DFT results

Formula & Symmetry & System & Theory & Result \\
\hline
CuPdY & Cmcm & (0 2 1) surface plane & DFT-r2SCAN & surface energy 1.30 J/m² \\
AlPd$_4$Si & Pnma & - & DFT-r2SCAN & formation energy -0.72 eV per atom \\
RhZr$_{36}$Ge$_{17}$N$_{18}$ & P$\bar{6}$m2 & - & DFT-r2SCAN & density 7.09 g/cm³; energy above competing phases 160 meV/atom; cohesive energy 6.30 eV/atom; states at Fermi level 0.43 per eV per atom \\
Ru$_2$Sr$_4$O$_9$ & P321 & neutral missing O atom & DFT-r2SCAN & change of the net moment by a vacancy 0.00 μB \\